First-principles data

At the r2SCAN level, Fe₆GeLa₁₂ in Im-3, No. 204 shows a shear modulus of 11.1 GPa, a Young's modulus of 30.1 GPa, a Poisson ratio of 0.36, a density of 6.43 g/cm³, a hydrostatic bulk modulus of 35.6 GPa and a universal anisotropy index of 0.51.

At the r²SCAN+U level, FeInO₃ in R-3, No. 148 shows a shear modulus of 77.6 GPa, a Young's modulus of 205 GPa, a Poisson ratio of 0.32, a density of 6.33 g/cm³, a hydrostatic bulk modulus of 193 GPa and a universal anisotropy index of 0.20.

According to r2SCAN, V4Fe3Co in P4/mmm has a shear modulus of 93.3 GPa, a Young's modulus of 229 GPa, a Poisson ratio of 0.23, a density of 7.22 g/cm³, a hydrostatic bulk modulus of 140 GPa and a universal anisotropy index of 0.05.

According to r²SCAN+rVV10, BaCuScSe3 in P21/m has a shear modulus of 31.0 GPa, a Young's modulus of 78.0 GPa, a Poisson ratio of 0.26, a density of 5.41 g/cm³, a hydrostatic bulk modulus of 52.8 GPa and a universal anisotropy index of 0.58.

According to r2SCAN, CFe₃Mo₃ in Fd-3m, No. 227 has a shear modulus of 113 GPa, a Young's modulus of 292 GPa, a Poisson ratio of 0.29, a density of 8.87 g/cm³, a hydrostatic bulk modulus of 228 GPa and a universal anisotropy index of 0.05.

At the r2SCAN level, Ca₅Hg₃ in I4/mcm, No. 140 shows a shear modulus of 9.1 GPa, a Young's modulus of 25.0 GPa, a Poisson ratio of 0.37, a density of 5.43 g/cm³, a hydrostatic bulk modulus of 31.5 GPa and a universal anisotropy index of 3.1.

According to r2SCAN, Ag₂O₅Te in Cc, No. 9 has a shear modulus of 34.3 GPa, a Young's modulus of 91.3 GPa, a Poisson ratio of 0.33, a density of 6.47 g/cm³, a hydrostatic bulk modulus of 88.6 GPa and a universal anisotropy index of 3.6.

At the r2SCAN level, AgCu₃O₄ in P4₂/m, No. 84 shows a shear modulus of 19.9 GPa, a Young's modulus of 57.0 GPa, a Poisson ratio of 0.43, a density of 6.71 g/cm³, a hydrostatic bulk modulus of 137 GPa and a universal anisotropy index of 7.0.

According to r²SCAN+U, CaCoF₆Ni in P4₂nm, No. 102 has a shear modulus of 30.1 GPa, a Young's modulus of 82.2 GPa, a Poisson ratio of 0.36, a density of 3.92 g/cm³, a hydrostatic bulk modulus of 99.7 GPa and a universal anisotropy index of 3.9.

At the r2SCAN level, AuPtScY in P4mm, No. 99 shows a shear modulus of 35.0 GPa, a Young's modulus of 95.4 GPa, a Poisson ratio of 0.36, a density of 10.8 g/cm³, a hydrostatic bulk modulus of 117 GPa and a universal anisotropy index of 0.04.

According to r2SCAN, Dy3Ni13B2 in P6/mmm has a shear modulus of 83.9 GPa, a Young's modulus of 217 GPa, a Poisson ratio of 0.29, a density of 9.43 g/cm³, a hydrostatic bulk modulus of 172 GPa and a universal anisotropy index of 0.05.

At the r2SCAN level, MoNbW₆ in P4/mmm, No. 123 shows a shear modulus of 141 GPa, a Young's modulus of 366 GPa, a Poisson ratio of 0.29, a density of 16.7 g/cm³, a hydrostatic bulk modulus of 295 GPa and a universal anisotropy index of 0.08.

According to r2SCAN, In₃S₆Sc in P2₁/m, No. 11 has a shear modulus of 27.1 GPa, a Young's modulus of 72.1 GPa, a Poisson ratio of 0.33, a density of 4.60 g/cm³, a hydrostatic bulk modulus of 68.4 GPa and a universal anisotropy index of 1.1.

At the r²SCAN+rVV10 level, C13H18BrNO2 in P-1 shows a shear modulus of 6.3 GPa, a Young's modulus of 16.2 GPa, a Poisson ratio of 0.29, a density of 1.59 g/cm³, a hydrostatic bulk modulus of 11.9 GPa and a universal anisotropy index of 2.8.

According to r2SCAN, C₂GeSZr₄ in P-6m2, No. 187 has a shear modulus of 104 GPa, a Young's modulus of 258 GPa, a Poisson ratio of 0.23, a density of 6.38 g/cm³, a hydrostatic bulk modulus of 160 GPa and a universal anisotropy index of 0.07.

According to r²SCAN+rVV10, HgKSb in P6₃/mmc, No. 194 has a shear modulus of 16.7 GPa, a Young's modulus of 41.2 GPa, a Poisson ratio of 0.23, a density of 5.99 g/cm³, a hydrostatic bulk modulus of 19.6 GPa and a universal anisotropy index of 1.7.

According to r²SCAN+U, BaLa2CoO5 in Immm has a shear modulus of 49.9 GPa, a Young's modulus of 132 GPa, a Poisson ratio of 0.32, a density of 6.55 g/cm³, a hydrostatic bulk modulus of 120 GPa and a universal anisotropy index of 0.94.

According to r2SCAN, Ti4CoAg in P4/mmm has a shear modulus of 64.8 GPa, a Young's modulus of 167 GPa, a Poisson ratio of 0.29, a density of 6.29 g/cm³, a hydrostatic bulk modulus of 129 GPa and a universal anisotropy index of 0.64.

According to r2SCAN, HfPdTi₂ in P4mm, No. 99 has a shear modulus of 58.1 GPa, a Young's modulus of 153 GPa, a Poisson ratio of 0.31, a density of 9.08 g/cm³, a hydrostatic bulk modulus of 136 GPa and a universal anisotropy index of 0.86.

At the r2SCAN level, Sc3Cu3Bi4 in I-43d shows a shear modulus of 38.7 GPa, a Young's modulus of 99.4 GPa, a Poisson ratio of 0.28, a density of 8.93 g/cm³, a hydrostatic bulk modulus of 76.8 GPa and a universal anisotropy index of 0.05.

According to r2SCAN, GaP₃Se₄Y₈ in R-3m, No. 166 has a shear modulus of 52.8 GPa, a Young's modulus of 130 GPa, a Poisson ratio of 0.23, a density of 5.16 g/cm³, a hydrostatic bulk modulus of 79.2 GPa and a universal anisotropy index of 0.56.

According to r2SCAN, V6AlAs in Pm-3 has a shear modulus of 64.2 GPa, a Young's modulus of 173 GPa, a Poisson ratio of 0.35, a density of 6.33 g/cm³, a hydrostatic bulk modulus of 186 GPa and a universal anisotropy index of 0.13.

At the r2SCAN level, CaZn₂ in Imma, No. 74 shows a shear modulus of 27.0 GPa, a Young's modulus of 68.8 GPa, a Poisson ratio of 0.27, a density of 4.59 g/cm³, a hydrostatic bulk modulus of 50.0 GPa and a universal anisotropy index of 0.61.

According to r2SCAN, Al₂Ge₂Sr in P-3m1, No. 164 has a shear modulus of 45.3 GPa, a Young's modulus of 109 GPa, a Poisson ratio of 0.20, a density of 4.12 g/cm³, a hydrostatic bulk modulus of 60.7 GPa and a universal anisotropy index of 0.32.

At the r2SCAN level, Hf₂NZr in Pnna, No. 52 shows a shear modulus of 94.8 GPa, a Young's modulus of 234 GPa, a Poisson ratio of 0.23, a density of 10.8 g/cm³, a hydrostatic bulk modulus of 147 GPa and a universal anisotropy index of 0.04.

According to r2SCAN, B₆HfTa₄ in Cmmm, No. 65 has a shear modulus of 235 GPa, a Young's modulus of 556 GPa, a Poisson ratio of 0.18, a density of 13.5 g/cm³, a hydrostatic bulk modulus of 291 GPa and a universal anisotropy index of 0.10.

At the r²SCAN+U level, F₆MoW in R-3, No. 148 shows a shear modulus of 16.1 GPa, a Young's modulus of 40.1 GPa, a Poisson ratio of 0.24, a density of 5.75 g/cm³, a hydrostatic bulk modulus of 23.1 GPa and a universal anisotropy index of 7.3.

According to r2SCAN, In₃Sc₂Zr₃ in Pmmm, No. 47 has a shear modulus of 35.0 GPa, a Young's modulus of 92.2 GPa, a Poisson ratio of 0.32, a density of 6.57 g/cm³, a hydrostatic bulk modulus of 83.5 GPa and a universal anisotropy index of 3.8.

At the r2SCAN level, YNiAl4 in Cmcm shows a shear modulus of 66.8 GPa, a Young's modulus of 164 GPa, a Poisson ratio of 0.23, a density of 4.15 g/cm³, a hydrostatic bulk modulus of 99.8 GPa and a universal anisotropy index of 0.29.

At the r2SCAN level, Cr₄Mo₃W in Pmmm, No. 47 shows a shear modulus of 125 GPa, a Young's modulus of 320 GPa, a Poisson ratio of 0.28, a density of 10.3 g/cm³, a hydrostatic bulk modulus of 242 GPa and a universal anisotropy index of 0.31.

According to r2SCAN, NiSi₃Y₃ in C2/m, No. 12 has a shear modulus of 67.4 GPa, a Young's modulus of 165 GPa, a Poisson ratio of 0.22, a density of 4.93 g/cm³, a hydrostatic bulk modulus of 98.5 GPa and a universal anisotropy index of 0.13.

According to r2SCAN, AlFe₂W in Fm-3m, No. 225 has a shear modulus of 122 GPa, a Young's modulus of 300 GPa, a Poisson ratio of 0.23, a density of 10.5 g/cm³, a hydrostatic bulk modulus of 187 GPa and a universal anisotropy index of 0.29.